The reaction Si-N + HF → Si-F + H-N of one molecule with one Si-N bond in Si4O5N2 glass (one representative bond, length 1.73 Å, reacting Si center with 2 O and 2 N neighbors, departing N with 3 Si at 107° and 129° relative to the bond) was studied in r2SCAN on r2SCAN+rVV10 geometries (remark: barely checked against measurements; a learned potential made the glass; probably about 0.2 eV too low, to judge by coupled cluster on molecules; the attacked bond doesn't fully break), where its ΔE‡ (relative to the separated gas molecule and glass) equals 1.02 eV and its activation energy relative to the molecule's lowest-energy state next to the bond equals 1.33 eV.

In replacing Ge in argutite (GeO2) (defects of charge -1 at 1 × 10²⁰ cm⁻³, no scattering by free electrons or holes) was studied in PBEsol (partly with r2SCAN force constants) + T-matrix and Boltzmann transport (remark: the same calculation in r2SCAN missed its lab check on dopants that give free carriers), where its avg. phonon-defect scattering rate (ΔM only, f = 1.5 THz) equals 0.072 ns⁻¹, its avg. phonon-defect scattering rate (ΔM only, f = 2 THz) equals 0.26 ns⁻¹, its avg. phonon-defect scattering rate (ΔM only, f = 3 THz) equals 2.2 ns⁻¹, its avg. phonon-defect scattering rate (ΔM only, f = 4 THz) equals 18 ns⁻¹, its avg. phonon-defect scattering rate (ΔM only, f = 6 THz) equals 19 ns⁻¹ and its avg. phonon-defect scattering rate (ΔM only, f = 8 THz) equals 11 ns⁻¹.

1T-PtS2 monolayer, free-standing, with one top-side S point vacancy and one Ti atom was studied in r2SCAN+rVV10 (remark: this method missed its lab check; the top is a crossing of two electronic states), where its energy at the top of the pass-through barrier, relative to the atom far from the sheet equals -3.64 eV and its energy at the through-sheet saddle point with respect to bulk titanium equals 1.24 eV.

Within RPBE//rev-vdW-DF2, O loss from WO((CH3)3CN)* on the W(110) facet giving W((CH3)3CN)* + O* (remark: the saddle has no imaginary mode on a rigid slab; the barrier may be too low, as DFT didn't follow the whole path) is found to have an activation barrier relative to the adsorbed reactant of 1.44 eV.

Within transition-state theory on optB88-vdW//r2SCAN+rVV10, bis(ethylcyclopentadienyl)ruthenium adsorbed on a full inhibitor layer of (dimethylamino)trimethylsilane (bound by SiMe3(NMe2) + H* → SiC3H9* + C2H7N; 2.5 per nm²) on amorphous HfO2 with 6.7 OH per nm² (1.19 nm² cell) (remark: not checked against measurements; one patch of a glass that a learned potential made; with estimated vibrations) is found to have an Arrhenius parameter Ea of molecular desorption at 250 °C of 1.05 eV, a log10 of the rate constant for non-dissociative desorption in s⁻¹ at 150 °C of 5.7, a log10 of the rate constant for non-dissociative desorption in s⁻¹ at 250 °C of 8.1 and a log10 of the rate constant for non-dissociative desorption in s⁻¹ at 350 °C of 9.7.

Within DFT-r2SCAN, wurtzite ZnO with Mg on 50% of the cation sites ((0001) film at +1% biaxial strain, one quasi-random Zn24Mg24O48 cell) (remark: not checked against measurements) is found to have a stiffened longitudinal acoustic velocity along c of 6.82 km s⁻¹.

W in place of one N atom in the top plane of the N-terminated ε-TaN(10-11) surface (W relaxes off the site) was studied in rev-vdW-DF2 (remark: this method missed its lab check on pure metals), where its substitution energy (W taken from solid W, N returned to gaseous NH3 minus 3/2 H2) equals 4.65 eV.

the surface reaction CHC(O)O(ads) + O(ads) → CC(O)O(ads) + OH(ads) on Mo(321) was studied in harmonic transition-state theory on r2SCAN+rVV10//rev-vdW-DF2 (remark: the same calculation in rev-vdW-DF2 missed its lab check on barriers), where its log10 of the forward rate coefficient in s⁻¹ per surface site at 200 °C, for unit coverages of the reactants equals 1.3, its log10 of the forward rate coefficient in s⁻¹ per surface site at 300 °C, for unit coverages of the reactants equals 3.4, its log10 of the forward rate coefficient in s⁻¹ per surface site at 400 °C, for unit coverages of the reactants equals 4.8 and its log10 of the backward rate constant in site⁻¹ s⁻¹ at 300 °C and unit coverages equals 5.1.